With rev-vdW-DF2, we obtain for CH3N(CH3)CH2C(CH2)O(ads) on the mixed Ni–Si termination of NiSi(010) (unit cell edges b < a < c) a nearest-neighbour C_ads–Si_surf distance of 1.97 Å, a nearest-neighbour C_ads–Ni_surf distance of 2.12 Å, a nearest-neighbour O_ads–Si_surf distance of 1.66 Å, a nearest-neighbour N_ads–Si_surf distance of 2.12 Å, a longest C–C bond in the adsorbed species of 1.53 Å and a C–O bond distance in the adsorbate of 1.44 Å.